formula, space group, case, functional, remark, result
gas-phase reaction MoCl5 + SiF(OH)(OSiH3)2 → Mo(OSiF(OSiH3)2)Cl4 + HCl, -, second reactant: a molecular model of a silanol beside a fluoride; surface modeled: silica, ωB97M-V//ωB97X-D3(BJ), not checked against measurements, "enthalpy of reaction at 298 K -46.4 kJ/mol; ΔG_rxn (100 °C, 1 bar) -20.1 kJ/mol; ΔG_rxn (200 °C, 1 bar) -13.3 kJ/mol; ΔG_rxn (300 °C, 1 bar) -6.6 kJ/mol; ΔG_rxn (400 °C, 1 bar) 0.0 kJ/mol"
"Si3N4(0001) (β phase, NH2: 6.0 nm⁻², NH: 6.0 nm⁻²)", -, "Al atom (bonded to 2 C and Cl, and to N of the surface) of intact adsorbed AlMe2Cl, coverage 0.67 per nm²", PBEsol ΔSCF on r²SCAN+rVV10 geometries, "its lab check passed, but had no case like this; its calibration, in a metal, may not carry over", BE(Al 2p3/2) relative to E_vac of the surface prior to adsorption (single-line experimental calibration) 76.91 eV
short-circuited Al(111)/wurtzite Al0.67Sc0.33N(0001)/Al(111) capacitor, -, "6 cation planes thick, ordered alloy with zigzag chains of the rarer cation, fcc Al strained to fit the film, abrupt single-domain model", LDA on r²SCAN+rVV10 geometries, the same calculation in HSE06 missed its lab check; the film is so thin that its interfaces distort its middle; an electrode reconstructed, electron barrier height for polarization directed away from the interface 0.64 eV; EC − EF at the interface that the polarisation points towards 0.79 eV; hole SBH at the interface on the tail side of the polarization vector 2.09 eV; hole Schottky barrier height with polarization pointing toward the interface 1.94 eV
oxidative attack of H2O2 on the Ge–Si bond of the Ge(SiH3)(OH)2–SiH3 cluster model of SiGe in water, -, "6 further explicit waters, etchant at 1 mol/L, multistep oxidation", ωB97M-V/C-PCM//B3LYP-D4, this method missed its lab check; the change with temperature is unreliable; ωB97M-V's barriers for Ge and SiGe are far above those from measured etch rates, log10(k_Eyring/s⁻¹) per bond at 80 °C with 1 mol/L etchant -1.9
baddeleyite-type HfO2, -, "tin interstitial migration, path: the lowest for long-range travel within one plane, charge +4", r²SCAN, not checked against measurements, migration barrier 2.44 eV
SiCl2F adsorbate on (021)-oriented C49 TiSi2 terminated by its Si plane (lattice constants a < c < b), -, -, r²SCAN+rVV10//rev-vdW-DF2, the same calculation in rev-vdW-DF2 missed its lab check, "formation energy relative to HF(g), SiH4(g), HCl(g) and H2(g) -3.86 eV"
the gas-phase dissociative ionization e⁻ + HfCl3(OMe) → HfCl3⁺ + OCH3 + 2 e⁻, -, -, ωB97M-V//ωB97X-D3(BJ), not checked against measurements, 0 K thermochemical threshold energy 13.12 eV
one added water molecule (whole or as two hydroxyls) in amorphous In-Zn oxide (In:Zn = 1:5), -, "at a site beside a void where it rests at charge 0 as two hydroxyls, with O bonded to Zn at 1.94 Å, Zn at 1.98 Å, Zn at 2.30 Å, and O bonded to Zn at 1.97 Å, Zn at 2.16 Å, Zn at 2.22 Å, Fermi level at the conduction band minimum, against water vapour", r²SCAN, "a learned potential made the glass; not checked against measurements, and a related check on crystals missed; without dispersion; one site in one model", defect formation energy E^f[X^q] for q = 0 -0.94 eV
low-cristobalite SiO2 (101) facet terminated by single silanols at 4.9/nm², -, "C atom (in a molecule with no bond to the surface; bonded to 2 H, N and C; one of 3 alike) of intact adsorbed NEt3, coverage 0.61 per nm²", r²SCAN ΔSCF on r²SCAN+rVV10 geometries, not checked against measurements, "core-level C 1s binding-energy shift (relative to C bonded to 2 H, N and C in gaseous NEt3) 0.47 eV; initial-state part of the C 1s shift (relative to C bonded to 2 H, N and C in gaseous NEt3) 1.07 eV; final-state (screening) part of the C 1s shift (relative to C bonded to 2 H, N and C in gaseous NEt3) -0.60 eV"
shorted thin-film capacitor of wurtzite-structured Al0.67Sc0.33N(0001) with Ti-terminated TiN(111) as top and bottom electrodes, -, "8 cation planes thick, ordered alloy with zigzag chains of the rarer cation, rock-salt TiN strained to fit the film, abrupt single-domain model, with 2/3 N added for each outermost cation at its top interface", PBEsol on r²SCAN+rVV10 geometries, "not checked against measurements; the electrode is strained by up to 5.6%; an electrode reconstructed; such voltages were far off in lab checks, mostly with the wrong sign", Vbi at D = 0 (top electron barrier minus bottom) 0.60 V
CuAl2, "I4/mcm, tetragonal", "carbon interstitial defect (C_i), most stable site, C next to 4 Al, C taken from CH4 with release of H2", r²SCAN+rVV10 on rescaled r²SCAN geometries, not checked against measurements, solution energy without ZPE correction 2.37 eV; solution energy including r2SCAN zero-point energy 1.81 eV
PdAl, "P213, cubic", aluminum vacancy (VAl), PBEsol + dilute-defect thermodynamics, not checked against measurements, "E_f,eff (low T, stoichiometric composition) 1.97 eV"
ZrSiO4, "I41/amd, tetragonal", "oxygen-site fluorine adjacent to a hydrogen interstitial defect (F_O–H_i), charge -1, C1 symmetry, local vibrational mode: the 3rd highest of 4, a bend or wag of H across its bond to Si, in a phonon gap", r²SCAN, "its lab check passed, but had no case like this; a nearby empty level may soften the modes too much", ν_harm 831 cm⁻¹
"bare Ge(100), with buckled dimers (p(2×2))", -, -, HSE06//r²SCAN+rVV10, "a thin slab's edges, which may be those of its other face", valence band maximum relative to vacuum -5.05 eV; conduction band minimum relative to the vacuum level -4.41 eV
CHCO adsorbed on Rh(111) precovered with 6.0 O per nm², -, 1.01 nm² cell, rev-vdW-DF2, this method missed its lab check on clean surfaces, "reaction energy to form it from the gases CH4, H2O and H2 2.97 eV; ΔE_ads relative to the clean surface (positive = weaker adsorption) 0.53 eV"
wurtzite AlN, P63mc, "K migration by the interstitial mechanism, path: the lowest for long-range travel within one plane, charge +1", r²SCAN, depends on the cell's size; a rival form or path lies close; not checked against measurements, "Em(ΔV/V0 = -1.5%, hydrostatic strain) 1.204 eV; Em(ΔV/V0 = +1.5%, hydrostatic strain) 1.033 eV; migration barrier Em (ε_biaxial = -2%, (001) plane) 1.659 eV; migration barrier Em (ε_biaxial = +2%, (001) plane) 0.563 eV; minimum hopping barrier among orientations at ε = -1% under uniaxial stress σ ∥ [100] 1.208 eV; minimum hopping barrier among orientations at ε = +1% under uniaxial stress σ ∥ [100] 1.015 eV"